| Compound | Functional | Remark | Hole barrier from the lower sheet into the upper [eV] |
|---|---|---|---|
| bilayer with SnO on top of GaGeTe | r2SCAN+rVV10 with HSE06 band edges | this method failed a lab check: barrier for holes | 0.795 |
| antimonene on GaSe | r2SCAN+rVV10 with HSE06 band edges | this method failed a lab check: barrier for holes | -1.48 |